Calculated properties

ordered PtSe1.2Te0.8 [P-3m1, No. 164]; rev-vdW-DF2 (remark: doubtful: it includes the strain energy of another functional's geometry); formation energy per atom: -0.29 eV per atom
Zn3N2 (zinc nitride) [Fmmm, No. 69]; PET-MAD-S 1.6 (machine-learned potential); G_VRH: 45.81 GPa; Young's modulus (Voigt–Reuss–Hill average): 124.2 GPa; Poisson's ratio from the Hill-averaged bulk and shear moduli: 0.355
CoSiTa [P-42m, No. 111]; r2SCAN (remark: doubtful); RI at 193 nm: 1.644
GeMg4O5 [I4/mmm, No. 139], external pressure of 20 GPa; HLE17 (remark: doubtful: the gap is so narrow that the bands may be crossed or inverted); calculated minimum direct energy gap: 0.135 eV
Al5Ni2Zr [I4/mmm, No. 139]; PBEsol; atomic volume: 14.4 Å³ per atom
SbTe [P-3m1, No. 164]; rev-vdW-DF2; atomic volume: 32.4 Å³ per atom
Ca5Ga4Ge [P4/mmm, No. 123], in the unit cell of Ca5Ga4Sn; r2SCAN+rVV10; density of states N(E) averaged over approximately EF ± 0.2 eV: 0.419 states/eV per atom
MgZn4SSe4 [R3m], +1.5% biaxial strain in the (10-10) plane, other dimensions held; r2SCAN; average nearest-neighbor distance: 2.447 Å; shortest center-to-vertex distance in the Se coordination polyhedron: 2.466 Å; largest Se–ligand distance in the first coordination shell: 2.611 Å
Pb3SSn3Te5 [Cm, No. 8], -0.8% (001) biaxial strain; r2SCAN; atomic volume: 32.6 Å³ per atom
ordered Zr1.5Ti0.5CGe [P3m1, No. 156]; PET-MAD-S 1.6 (machine-learned potential); lowest zone-centre optic mode frequency (negative when imaginary): 87.85 cm^-1
AlBaBiS4 [C2/m, No. 12]; TM; calculated bandgap energy: 1.64 eV
NiO4Sr3 [R-3c, No. 167], in the unit cell of Ba3NiO4; PBEsol; max. atomic spin moment ms: 1.281 μB